Simulation summary

| compound | symmetry | functional | formation energy from the elements [eV per atom] |
|---|---|---|---|
| Hg<sub>2</sub>Cd<sub>4</sub>SeTe<sub>5</sub> | P3m1, no. 156 | DFT-LDA | -0.20 |